First-principles data

FeNiV4 (P4/mmm)
functional: DFT-r2SCAN
remark: doubtful
net moment: 0.3 μB per atom

iron(III) tantalate (I-4m2), (001) in-plane biaxial strain of -3.6%, no out-of-plane cell relaxation
functional: PBEsol+U
net moment: 0.0 μB per atom

Ni10SnGe (C2/m)
functional: DFT-PBEsol
net moment: 0.1 μB per atom

Br6InNiV (P312)
functional: HISS
remark: not the ground state
net moment: 0.4 μB per atom

VBr2 (P-3m1)
functional: r2SCAN+D3(BJ)
net moment: 1.0 μB per atom

Ni4O8SiSn (F-43m), at a pressure of 8 GPa
functional: r2SCAN+rVV10
net moment: 0.6 μB per atom

Ta4TiC2N3 (P3m1)
functional: DFT-HSE06
net moment: 0.0 μB per atom

AlFeMn2 (P4/mmm)
functional: DFT-PBEsol
net moment: 1.3 μB per atom

AlFe2 (P-3m1)
functional: DFT-PBEsol
net moment: 1.4 μB per atom

MoSe6TiV2 (R3)
functional: AM05
remark: doubtful
net moment: 0.2 μB per atom

Fe2NdSi2 (I4/mmm)
functional: TM
net moment: 0.6 μB per atom

V3ZrS5Te3 (P3m1), on the lattice of Hf3ZrS5Te3
functional: BEEF-vdW
net moment: 0.3 μB per atom